Calculations on the gas-phase protolysis Mo(CH2CHCH2)Cp(CO)2 + CH3OH → Mo(CH3O)Cp(CO)2 + CH3CHCH2 with ωB97X-D3(BJ) yield a singlet TS entropy relative to isolated reactants (T = 298 K, p = 1 bar) of -165.2 J/(mol K) and a ZPVE term in the enthalpy barrier for the singlet channel with respect to infinitely separated reactants of -9.6 kJ/mol.
With ωB97X-D3(BJ), we obtain for the gas-phase reaction RuCp2 + C6H5OH → Ru(OC6H5)Cp + CpH (second reactant: a molecular model of a phenolic hydroxyl; surface modeled: an oxidised carbon mask, or a resist) a singlet TS entropy relative to isolated reactants (T = 298 K, p = 1 bar) of -157.6 J/(mol K) and a ZPVE term in the enthalpy barrier for the singlet channel with respect to infinitely separated reactants of -13.2 kJ/mol.
With ωB97X-D3(BJ), we obtain for the gas-phase reaction Al(CH3CH(CH3)O)(CH3)2 + Si(OCH3)(OSiH3)3 → Al(OSi(OSiH3)3)(CH3)2 + CH3CH(CH3)OCH3 (second reactant: a molecular model of a methoxy group; surface modeled: silica) a singlet TS entropy relative to isolated reactants (T = 298 K, p = 1 bar) of -253.0 J/(mol K) and a ZPVE term in the enthalpy barrier for the singlet channel with respect to infinitely separated reactants of 2.4 kJ/mol.
Calculations on the gas-phase abstraction Ir(MeCp)(cod) + CH3 → Ir(cyclo[C(CH2)CHCHCHCH])(cod) + CH4 (cod: 1,5-cyclooctadiene) with ωB97X-D3(BJ) yield an entropy of activation at 298 K with respect to the free reactants (doublet channel, 1 bar standard state) of -146.4 J/(mol K) and a zero-point energy of the doublet transition state relative to the separated reactants of -2.4 kJ/mol.
Calculations on the abstraction WOF4(g) + CH3(g) → WOF3(g) + CH3F(g) with ωB97X-D3(BJ) yield an entropy of activation at 298 K with respect to the free reactants (doublet channel, 1 bar standard state) of -118.5 J/(mol K) and a zero-point energy of the doublet transition state relative to the separated reactants of 11.4 kJ/mol.
With ωB97X-D3(BJ), we obtain for the gas-phase reaction CH3C(O)OH + Si(NH2)(OSiH3)3 → NH3 + Si(OSiH3)3(OC(O)(CH3)) (second reactant: a molecular model of an amino group on oxide; surface modeled: silicon oxynitride) a singlet TS entropy relative to isolated reactants (T = 298 K, p = 1 bar) of -222.6 J/(mol K) and a ZPVE term in the enthalpy barrier for the singlet channel with respect to infinitely separated reactants of 5.1 kJ/mol.
Calculations on the gas-phase reaction Ru(dmbd)(CO)2 + cyclo[NHSiH2NHSiH2] → RuH(cyclo[NSiH2NHSiH2])(dmbd)(CO)2 (second reactant: a molecular model of a silazane ring of two Si; surface modeled: silicon nitride; dmbd: 2,3-dimethylbutadiene) with ωB97X-D3(BJ) (remark: a structure keeps a stray imaginary mode) yield a singlet TS entropy relative to isolated reactants (T = 298 K, p = 1 bar) of -179.6 J/(mol K) and a ZPVE term in the enthalpy barrier for the singlet channel with respect to infinitely separated reactants of -6.7 kJ/mol.
With ωB97X-D3(BJ), we obtain for the gas-phase protolysis Mo(CH2CHCH2)Cp(CO)2 + HCOOH → Mo(CH2CHCH2)(HCOO)(CO)2 + CpH a singlet TS entropy relative to isolated reactants (T = 298 K, p = 1 bar) of -182.3 J/(mol K) and a ZPVE term in the enthalpy barrier for the singlet channel with respect to infinitely separated reactants of -11.3 kJ/mol.